r2SCAN gives Zr3Cu2Ga4 in C2/m an absorption cross section per unit volume of a small sphere in water from 400 to 700 nm of 13 μm²/μm³ and an absorption cross section per unit volume of a small sphere in water from 700 to 1350 nm of 6.0 μm²/μm³.
r2SCAN gives CaGa7 in C2/m, No. 12 an absorption cross section per unit volume of a small sphere in water from 400 to 700 nm of 6.7 μm²/μm³ and an absorption cross section per unit volume of a small sphere in water from 700 to 1350 nm of 2.6 μm²/μm³.
r2SCAN predicts that La6Rh2IrPt in R3, No. 146 has an absorption cross section per unit volume of a small sphere in water from 400 to 700 nm of 15 μm²/μm³ and an absorption cross section per unit volume of a small sphere in water from 700 to 1350 nm of 6.1 μm²/μm³.
r2SCAN gives CaAuIn4 in Cmcm, No. 63 an absorption cross section per unit volume of a small sphere in water from 400 to 700 nm of 11 μm²/μm³ and an absorption cross section per unit volume of a small sphere in water from 700 to 1350 nm of 3.2 μm²/μm³.
r2SCAN gives Mg4RhPd in P4/mmm an absorption cross section per unit volume of a small sphere in water from 400 to 700 nm of 25 μm²/μm³ and an absorption cross section per unit volume of a small sphere in water from 700 to 1350 nm of 4.8 μm²/μm³.
r2SCAN gives Ti6ZnSe2 in P-62m, No. 189 an absorption cross section per unit volume of a small sphere in water from 400 to 700 nm of 14 μm²/μm³ and an absorption cross section per unit volume of a small sphere in water from 700 to 1350 nm of 4.0 μm²/μm³.
r2SCAN predicts that SrAu2Sb in Cmcm has an absorption cross section per unit volume of a small sphere in water from 400 to 700 nm of 14 μm²/μm³ and an absorption cross section per unit volume of a small sphere in water from 700 to 1350 nm of 6.4 μm²/μm³.
r2SCAN predicts that pyrite-type PbO2 has an absorption cross section per unit volume of a small sphere in water from 400 to 700 nm of 7.1 μm²/μm³ and an absorption cross section per unit volume of a small sphere in water from 700 to 1350 nm of 4.8 μm²/μm³.
r2SCAN predicts that ordered ScHf1.5Zr0.5N3 in C2/m, No. 12 has an absorption cross section per unit volume of a small sphere in water from 400 to 700 nm of 58 μm²/μm³ and an absorption cross section per unit volume of a small sphere in water from 700 to 1350 nm of 1.3 μm²/μm³.
r2SCAN predicts that Nb2VRu in P4/mmm, No. 123 has an absorption cross section per unit volume of a small sphere in water from 400 to 700 nm of 10 μm²/μm³ and an absorption cross section per unit volume of a small sphere in water from 700 to 1350 nm of 3.6 μm²/μm³.
r2SCAN predicts that IrSnBi in F-43m has an absorption cross section per unit volume of a small sphere in water from 400 to 700 nm of 18 μm²/μm³ and an absorption cross section per unit volume of a small sphere in water from 700 to 1350 nm of 6.1 μm²/μm³.
r2SCAN+rVV10 predicts that LaRhBi2 in P4/nmm, No. 129 has an absorption cross section per unit volume of a small sphere in water from 400 to 700 nm of 20 μm²/μm³ and an absorption cross section per unit volume of a small sphere in water from 700 to 1350 nm of 6.3 μm²/μm³.
r2SCAN predicts that La2RhAgIn in P2_1/m, No. 11 has an absorption cross section per unit volume of a small sphere in water from 400 to 700 nm of 16 μm²/μm³ and an absorption cross section per unit volume of a small sphere in water from 700 to 1350 nm of 5.8 μm²/μm³.
r2SCAN gives In5Pb3 in P4/mmm an absorption cross section per unit volume of a small sphere in water from 400 to 700 nm of 6.1 μm²/μm³ and an absorption cross section per unit volume of a small sphere in water from 700 to 1350 nm of 1.4 μm²/μm³.
r2SCAN gives BaPt2In2 in P4/nmm, No. 129 an absorption cross section per unit volume of a small sphere in water from 400 to 700 nm of 27 μm²/μm³ and an absorption cross section per unit volume of a small sphere in water from 700 to 1350 nm of 5.3 μm²/μm³.
r2SCAN predicts that Sc8CoGa3 in P6_3mc, No. 186 has an absorption cross section per unit volume of a small sphere in water from 400 to 700 nm of 15 μm²/μm³ and an absorption cross section per unit volume of a small sphere in water from 700 to 1350 nm of 4.1 μm²/μm³.
r2SCAN gives Zr3Ni8Pt in R3m, No. 160 an absorption cross section per unit volume of a small sphere in water from 400 to 700 nm of 14 μm²/μm³ and an absorption cross section per unit volume of a small sphere in water from 700 to 1350 nm of 3.2 μm²/μm³.
r2SCAN gives Pd3AuZn4 in P4/mmm an absorption cross section per unit volume of a small sphere in water from 400 to 700 nm of 31 μm²/μm³ and an absorption cross section per unit volume of a small sphere in water from 700 to 1350 nm of 2.6 μm²/μm³.
r2SCAN gives CaZn3 in Pnma an absorption cross section per unit volume of a small sphere in water from 400 to 700 nm of 17 μm²/μm³ and an absorption cross section per unit volume of a small sphere in water from 700 to 1350 nm of 4.6 μm²/μm³.
r2SCAN predicts that SrYNi2P2 in P6_3/mmc, No. 194 has an absorption cross section per unit volume of a small sphere in water from 400 to 700 nm of 27 μm²/μm³ and an absorption cross section per unit volume of a small sphere in water from 700 to 1350 nm of 7.7 μm²/μm³.
r2SCAN gives BaPd4Ge4 in I4/m, No. 87 an absorption cross section per unit volume of a small sphere in water from 400 to 700 nm of 19 μm²/μm³ and an absorption cross section per unit volume of a small sphere in water from 700 to 1350 nm of 4.0 μm²/μm³.
r2SCAN gives Fe3Rh in P4/mmm, No. 123 an absorption cross section per unit volume of a small sphere in water from 400 to 700 nm of 11 μm²/μm³ and an absorption cross section per unit volume of a small sphere in water from 700 to 1350 nm of 5.1 μm²/μm³.
r2SCAN+rVV10 gives SrAgBi in P6_3/mmc, No. 194 an absorption cross section per unit volume of a small sphere in water from 400 to 700 nm of 11 μm²/μm³ and an absorption cross section per unit volume of a small sphere in water from 700 to 1350 nm of 1.9 μm²/μm³.
r2SCAN predicts that La2Rh4ZnAs3 in P-4m2 has an absorption cross section per unit volume of a small sphere in water from 400 to 700 nm of 16 μm²/μm³ and an absorption cross section per unit volume of a small sphere in water from 700 to 1350 nm of 5.9 μm²/μm³.